Computed values

Crystal	Symmetry	Theory	Bulk modulus [GPa]
Cs3VF8	P63mc, #186	r2SCAN+U	26
HfFe2Si2	Pbcm, #57	r2SCAN	171
Cs2CdGeTe4	I-42m, #121	r2SCAN+rVV10	19
Ti4WC5	R-3m, #166	r2SCAN	287